loss of one Br atom from adsorbed BHBr2 to the W(110) surface, leaving BHBr* and Br* | rev-vdW-DF2 | Br-B bond length in the transition state (breaking bond) 2.25 Å | modulus of the imaginary harmonic frequency of the transition structure on a rigid slab 66 1/cm | net QTAIM charge on the adsorbate in the transition state -0.86 e | zero-point energy contribution to the forward activation barrier -0.01 eV